With r2SCAN, we obtain for ordered Sn₀.₂₅Ge₀.₂₅Si₀.₅O₂ (C2) (biaxially strained by +1% in the (010) plane) an energy relative to the unstrained cell of 0.079 meV/atom and a mean in-plane stress, positive in tension of 0.389 GPa.
Calculations on ZrBr4 (P2/c) (+1.5% biaxial strain in the (001) plane) with r²SCAN+D3(BJ) yield an energy relative to the unstrained cell of 0.745 meV/atom and a mean in-plane stress, positive in tension of 0.282 GPa.
With PET-OMat-S (machine-learned potential), we obtain for ordered Ta₀.₅Nb₀.₅C (P6̄) (uniaxial strain ε = +0.75% along [0001]) an energy relative to the unstrained cell of 1.091 meV/atom and a uniaxial stress, positive in tension of 3.759 GPa.
Calculations on Ga₅AlN₆ (Cm) (biaxially strained by +2.4% in the (001) plane) with PET-OMAD-S (machine-learned potential) yield an energy relative to the unstrained cell of 16.13 meV/atom and a mean in-plane stress, positive in tension of 9.124 GPa.
Calculations on CuNi₃In₂ (P6̄m2) (biaxially strained by +1% in the (0001) plane) with SevenNet-l3i5 (machine-learned potential) yield an energy relative to the unstrained cell of 2.113 meV/atom and a mean in-plane stress, positive in tension of 2.077 GPa.
Calculations on YSc₂GaN₄ (P4/mmm) (biaxially strained by +1.5% in the (001) plane) with PET-MAD-S 1.6 (machine-learned potential) yield an energy relative to the unstrained cell of 5.122 meV/atom and a mean in-plane stress, positive in tension of 4.427 GPa.
Calculations on CsRbZrCl₆ (F4̄3m) (uniaxial strain ε = -0.8% along [110]) with PET-OMAD-S (machine-learned potential) yield an energy relative to the unstrained cell of 0.089 meV/atom and a uniaxial stress, positive in tension of -0.131 GPa.
With PET-MAD-S 1.6 (machine-learned potential), we obtain for lithium niobite (LiNbO₂) (biaxially strained by -1% in the (112̄0) plane) an energy relative to the unstrained cell of 1.802 meV/atom and a mean in-plane stress, positive in tension of -3.128 GPa.
With LDA, we obtain for ordered W₀.₂₅Mo₀.₇₅Te₂ (Pmm2) (+1.5% shear, axes [010] and [001]) an energy relative to the unstrained cell of 0.486 meV/atom and a shear stress of 0.417 GPa.
With PET-OMat-S (machine-learned potential), we obtain for HfZrO4 (P-4m2) (+2.4% shear strain between [001] and [110]) an energy relative to the unstrained cell of 0.259 meV/atom and a shear stress of 0.320 GPa.
Calculations on Ti₃MoAl₈ (Amm2) (uniaxial strain ε = -0.75% along [100]) with EAM (force field) yield an energy relative to the unstrained cell of 0.091 meV/atom and a uniaxial stress, positive in tension of -0.243 GPa.
With EAM (force field), we obtain for Ni₃Au (R3̄m) (+2.25% shear, axes [11̄00] and [112̄0]) an energy relative to the unstrained cell of 0.896 meV/atom and a shear stress of 1.004 GPa.
With CHGNet 0.3.0 (machine-learned potential), we obtain for nickel trialuminide (R3̄m) (biaxially strained by -1.5% in the (0001) plane) an energy relative to the unstrained cell of 2.374 meV/atom and a mean in-plane stress, positive in tension of -1.894 GPa.
Calculations on InGaO₃ (Cm) (biaxially strained by -1.6% in the (010) plane) with PBEsol yield an energy relative to the unstrained cell of 4.760 meV/atom and a mean in-plane stress, positive in tension of -3.991 GPa.
Calculations on ordered Ge₀.₂₅Si₀.₇₅ (Pmn2₁) (biaxially strained by -1.5% in the (001) plane) with Tersoff (force field) yield an energy relative to the unstrained cell of 4.382 meV/atom and a mean in-plane stress, positive in tension of -2.277 GPa.
With PBE, we obtain for CaHBO3 (P21/c) (-2% biaxial strain in the (001) plane) an energy relative to the unstrained cell of 3.835 meV/atom and a mean in-plane stress, positive in tension of -2.588 GPa.
With rVV10, we obtain for platinum disulfide (P3̄m1) (biaxially strained by -1% in the (0001) plane) an energy relative to the unstrained cell of 2.408 meV/atom and a mean in-plane stress, positive in tension of -2.013 GPa.
With MACE-MPA-0 (machine-learned potential), we obtain for BaPbZr₂O₆ (Pmm2) (+6.75% shear, axes [001] and [100]) an energy relative to the unstrained cell of 11.69 meV/atom and a shear stress of 3.739 GPa.
With PET-OMat-S+D3(BJ) (machine-learned potential), we obtain for tsumoite (bismuth monotelluride) (biaxially strained by +0.8% in the (0001) plane) an energy relative to the unstrained cell of 0.703 meV/atom and a mean in-plane stress, positive in tension of 0.427 GPa.
Calculations on fcc erbium (uniaxial strain ε = -0.8% along [001]) with MACE-MPA-0 (machine-learned potential) yield an energy relative to the unstrained cell of 0.276 meV/atom and a uniaxial stress, positive in tension of -0.364 GPa.
Calculations on Ba₂ZnBi₂ (Ibam) (biaxially strained by +3% in the (010) plane) with PBE yield an energy relative to the unstrained cell of 12.50 meV/atom and a mean in-plane stress, positive in tension of 1.623 GPa.
With MEAM (force field), we obtain for dhcp Pd (P63/mmc) (+3% biaxial strain in the (0001) plane, other dimensions held) an energy relative to the unstrained cell of 31.92 meV/atom and a mean in-plane stress, positive in tension of 10.47 GPa.
With MACE-MPA-0 (machine-learned potential), we obtain for ordered Hg₀.₂₅Zn₀.₇₅S₀.₇₅Te₀.₂₅ (Cm) (uniaxial strain ε = +1.5% along [001]) an energy relative to the unstrained cell of 0.776 meV/atom and a uniaxial stress, positive in tension of 0.687 GPa.
Calculations on TaWMo₂N₂ (P2₁/m) (uniaxial strain ε = -3% along [100]) with SevenNet-0 (machine-learned potential) yield an energy relative to the unstrained cell of 5.880 meV/atom and a uniaxial stress, positive in tension of -5.263 GPa.